DFT results

Within RPBE//rev-vdW-DF2, scission of surface-bound Al(CH3)2Br into surface-bound Al(CH3)Br and CH3 on Mo(321) (remark: the saddle is mainly another motion than the bond's breaking; further bonds break past the saddle; the top lies below the separated reactants or products) is found to have an activation energy from the adsorbed reactant of -0.03 eV and an energy of the activated complex relative to the reactant in the gas phase of -1.57 eV.
Within r²SCAN+rVV10//rev-vdW-DF2, the dissociation of adsorbed CHC into adsorbed C2 and H on Ni/Si-terminated NiSi(010) (b < a < c setting) (remark: the same calculation in rev-vdW-DF2 missed its lab check; the surface itself rearranges) is found to have an activation energy from the adsorbed reactant of 0.98 eV.
the elementary step Co(CO)(NO)* → Co(NO)* + CO* on CoSi(100) with mixed Co/Si termination was studied in r²SCAN+rVV10//rev-vdW-DF2 (remark: the same calculation in rev-vdW-DF2 missed its lab check; the slab's lower magnetic state isn't used), where its activation energy from the adsorbed reactant equals 0.45 eV.
Within RPBE//rev-vdW-DF2, the H-elimination step cyclo[C(CHCH)CCCHCH]* → cyclo[C(CHC)CCCHCH]* + H* on an Ru(10-15) slab is found to have an activation energy from the adsorbed reactant of 0.53 eV.
the H-elimination step cyclo[CH(O)CHCH2CH2CHCH]* → cyclo[CH(O)CHCH2CHCHCH]* + H* on an Rh(211) slab was studied in r²SCAN+rVV10//rev-vdW-DF2 (remark: the same calculation in rev-vdW-DF2 missed its lab check; the slab's lower magnetic state isn't used), where its activation energy from the adsorbed reactant equals 0.15 eV.
the bond scission step SiCl2N(C(CH3)(NCH3))(CH3)* → SiClN(C(CH3)(NCH3))(CH3)* + Cl* on the Si termination of CoSi2(111) was studied in rev-vdW-DF2 (remark: this method missed its lab check), where its activation energy from the adsorbed reactant equals 0.62 eV.
CH3C(CH3)O(ads) → CH3CCH3(ads) + O(ads) on TiN(100) with mixed N/Ti termination was studied in rev-vdW-DF2 (remark: this method missed its lab check), where its activation energy from the adsorbed reactant equals 0.82 eV and its energy of the activated complex relative to the reactant in the gas phase equals -0.14 eV.
Within optB88-vdW//rev-vdW-DF2, scission of surface-bound CH2C(O)CHCO into surface-bound CH2C(CH)O and CO on Ni(111) (remark: the same calculation in rev-vdW-DF2 missed its lab check) is found to have an activation energy from the adsorbed reactant of 0.62 eV.
Within r²SCAN+rVV10//rev-vdW-DF2, cyclo[CCCHCHCH]* → CCHCHCHC* on the Al/Co-terminated (110) surface of CoAl (remark: the same calculation in rev-vdW-DF2 missed its lab check; the slab's lower magnetic state isn't used) is found to have an activation energy from the adsorbed reactant of 0.56 eV.
the reaction C6H6* → cyclo[CCHCHCHCHCH]* + H* on Si-terminated tetragonal MoSi2(112) precovered with 16.9 Si per nm² (slab cell with a surface area of 1.24 nm²) was studied in optB88-vdW//rev-vdW-DF2 (remark: the same calculation in rev-vdW-DF2 missed its lab check on clean surfaces' barriers; the surface itself rearranges; the layer rearranges into a lower form than its reference; the layer has a lower arrangement that the search missed; counts from the reactant's rearranged layer; the top may be too high, as its layer is in a higher form than the reactant's), where its activation energy from the adsorbed reactant equals 1.57 eV and its transition-state energy relative to the separately adsorbed products equals 2.36 eV.
the reaction cyclo[CCHCH(O)CHCHCH]* → cyclo[CCCH(O)CHCHCH]* + H* on Ir(211) was studied in r²SCAN+rVV10//rev-vdW-DF2 (remark: the same calculation in rev-vdW-DF2 missed its lab check), where its activation energy from the adsorbed reactant equals 0.34 eV.
the reaction Al(N(CH3)2)Cl2* → AlCl2* + N(CH3)2* on Al/Ir-terminated IrAl(110) was studied in r²SCAN+rVV10//rev-vdW-DF2 (remark: the same calculation in rev-vdW-DF2 missed its lab check), where its activation energy from the adsorbed reactant equals 0.83 eV and its energy of the activated complex relative to the reactant in the gas phase equals -2.00 eV.